Calculated properties

Crystal; Case; Method; Remark; Result
trimethylsilylated α-cristobalite SiO2(101) with 2.4 OSiMe3 and 2.4 OH per nm²; etch step (*O)Si(CH3)3 + SF4(g) → (*O)SiF(CH3)2 + CH3(SF3)(g) (SF4 replacing CH3), in-plane supercell area: 1.63 nm2; r2SCAN+rVV10; "not checked against measurements; a better way to the gas may need less"; E_des(product) 0.60 eV
chlorine-terminated Si(001)-2×1 surface; "reaction SiH4(g) + Cl* → H* + SiH3Cl(g) (exchange with a surface group; the two bonds swap partners) at a surface Si atom, 2.36 nm² simulation cell"; r2SCAN+rVV10; "not checked against measurements; includes a rearrangement after desorption"; energy required to desorb the gaseous product -0.08 eV
a-Si3N4 with coverages of 4.3 nm⁻² for F and 4.3 nm⁻² for NH; "etch step (*N)2SiF2 + HF(g) + HF(g) → (*N)SiF3 + *NH + HF(g) (HF breaking the Si-N back bond, with a second HF as the proton's relay; once the site has reacted with 1 HF), central Si with r(Si–F) = 1.58, 1.58 Å and r(Si–N) = 1.72, 1.74 Å before reaction, scissile bond 1.72 Å, A_cell = 1.16 nm²"; r2SCAN+rVV10; "not checked against measurements; a better way to the gas may need less; its edge-sharing tetrahedra may be unusually reactive; one patch of a glass that a learned potential made; one site of one small amorphous model; the surface is metastable, as it has a lower form"; E_des of the gaseous product 0.79 eV
hydroxylated monoclinic HfO2(-111), with 2.3 terminal OH and 2.3 bridging OH per nm²; etch step *Hf + *OH + HF(g) → *Hf-F + H2O(g) (HF turning OH into H2O), 1.31 nm² cell; HSE06-D3(BJ)//r2SCAN+rVV10; "not checked against measurements; a better way to the gas may need less"; E_des(product) 1.10 eV